We ran LC-ωPBE on MnAl2TiO6 in R3 (remark: not the ground state) and found that its theoretical energy band gap is 8.84 eV.